DFT results

compound  symmetry  theory  total magnetic moment per atom [μB per atom]
U2O3Cl4  C2/m  r²SCAN+rVV10  0.00
TaAmO2N  Ama2  r2SCAN meta-GGA  0.00
CuPt2Rh  R-3m  r2SCAN meta-GGA  0.23
MnHf2Si2  P4/mbm  r2SCAN meta-GGA  0.52